Calculated properties

With PBE0-D3(BJ)//ωB97X-D3(BJ), we obtain for the gas-phase dissociative ionization e⁻ + TiCl3(OEt) → TiCl2(OEt) + Cl⁺ + 2 e⁻ (remark: not checked against measurements) a reaction threshold energy from thermochemistry at 0 K of 16.94 eV. With harmonic transition-state theory on r²SCAN+rVV10//rev-vdW-DF2, we obtain for the reaction Ni(CH3CH(CH3)NC(CH3)NC(CH3)CH3)* → Ni* + CH3CH(CH3)NC(CH3)NC(CH3)CH3* on Ni-terminated δ-Ni2Si(100) (axes b < a < c) (remark: the same calculation in rev-vdW-DF2 missed its lab check on barriers) a log10(k$_f$/s⁻¹) at 200 °C of 8.8, a log10(k$_f$/s⁻¹) at 300 °C of 9.4, a log10(k$_f$/s⁻¹) at 400 °C of 9.8 and a log10 of the reverse rate coefficient in s⁻¹ per surface site at 300 °C, for unit coverages of the reacting species of 11.3. With PBEsol (partly with r²SCAN force constants) + T-matrix and Boltzmann transport, we obtain for a vacancy on the As sublattice of cubic InAs (space group F$\bar{4}$3m, No. 216) (defect charge +1, conc. 1E20 cm-3, temp. 300 K, relaxation-time approx., w/o free-carrier scattering) (remark: the same calculation in r2SCAN missed its lab check on dopants that give free carriers; the defect's scattering is probably a little low; the host's gap nearly or wholly closes in this functional; a lower structure may have been missed; this charge state may not be the stable one) a phonon frequency at 50% cumulative lattice thermal conductivity of 0.67 THz and a phonon MFP at 50% thermal conductivity accumulation of 220 nm. With LAK on r²SCAN geometries, we obtain for an In atom (neighbours O at 2.12, 2.23, 2.25, 2.25 and 2.32 Å; H at 1.78 Å; nearest metal Zn at 3.06 Å; 1.78 Å from the defect) at interstitial H (charge -1; as H on metal; nearest metals In at 1.8 Å, In at 2.0 Å, In at 2.8 Å, In at 3.0 Å and In at 3.4 Å) in amorphous phase of In-Ga-Zn-O with 3:1:2 cation stoichiometry (remark: such values missed their lab check, which had only other elements; a learned potential made the glass; usually not the lowest form at this charge; includes a lasting rearrangement of the glass) a quadrupole coupling constant C_Q of ¹¹⁵In of -281 MHz and an electric field gradient asymmetry parameter of 0.42.